- clean (111) surface of palladium, surface Pd atom (bonded to 9 Pd, and to N of the adsorbate; 0.1 Å above the adsorbate-free surface's top heavy atom; one of 4 alike) beside the adsorbed product of the step N2H4 → NH2* + NH2* (N2H4 dissociates at its N-N bond), surface coverage 0.95 nm⁻²: PBEsol ΔSCF on r2SCAN+rVV10 geometries (remark: the product may have lower forms) Pd 3d5/2 BE (vs. EF, one-point calibration to experiment) 335.51 eV, Pd 3d5/2 binding energy shift relative to the substrate peak 0.42 eV